Compound & Space group & Case & Method & Remark & Result \\
\hline
Na$_6$Mn$_2$C$_2$AsPO$_{14}$ & #6 & - & HSE & - & calculated energy gap 3.91 eV \\
AgCuS & #62 & (010) surface plane, t$_{film}$ = 7.9 Å & r²SCAN & - & surface energy per unit area 0.31 J/m2 \\
Hf$_3$TiO$_8$ & #121 & neutral fluorine interstitial (F$_{i}$), 24-atom simulation cell & PBE0 & - & calculated HOMO-LUMO gap 3.746 eV; net μ$_{spin}$ per cell 1 μ_B; largest local magnetic moment (spin contribution) 0.474 μ_B \\
Bi$_4$Se$_3$SCl$_4$ & #6 & - & PBE+D3(BJ) & - & m$_h$* (harmonic average over directions) 2.722 m0 \\
Cr2O3 & R-3c & neutral Cr interstitial, 40-atom cell & PW91 & - & net μ$_{spin}$ per cell 0.025 μ_B; largest local magnetic moment (spin contribution) 2.613 μ_B \\
TaSeTe & #187 & bismuth at the tantalum position (Bi$_{Ta}$) (next to 6 Te), 1/8 substitution & r²SCAN & - & DOS near E$_F$ (about ±0.4 eV) 0.602 states/eV per atom \\
Zr3Ge3N8 & C2 & Ga substituting for Ge (site 2 of 2), 1 in 6 & r²SCAN & - & substitutional energy 0.46 eV \\
Ag$_2$AlInO$_4$ & #162 & - & GGA-PBEsol & - & electron effective mass 0.38 m0 \\
WGeSi & #65 & (100) surface plane, t$_{film}$ = 9.2 Å & revPBE & - & calculated energy gap 0.00 eV \\
CdI2-type IrTe$_2$ & - & - & optB88-vdW & - & DOS near E$_F$ (about ±0.2 eV) 0.670 states/eV per atom; ⟨v$_F$⟩ 4.968 10⁵ m/s \\
LaRhGe$_3$ & #107 & - & LDA+SOC & doubtful: it includes the strain energy of another functional's geometry & formation energy -0.81 eV/atom \\
HfTiS$_2$Se$_2$ & - & two-dimensional structure, in-plane strain ε$_{xx}$ = ε$_{yy}$ = -1.6% & GGA-PBEsol & - & work function Φ 5.43 eV \\